## initially bare ZrN(100), after adsorbing 2.4 Br per nm², 0.84 nm² cell
r²SCAN+rVV10 results
remark: from a provisional projection
average Br–Zr ICOHP of added Br bonded to 1 Zr: -4.11 eV
avg. Br-Zr bond order from ICOBI, added Br on 1 Zr: 0.75